Simulation summary

Formula, Symmetry, Functional, Density [g/cm³], Energy above competing phases [meV/atom], Cohesive energy [eV/atom], States at Fermi level [per eV per atom], lab value
Mn3B4, Immm, r2SCAN, 6.07, 20, 5.31, 0.26, density = 6.12 g/cm³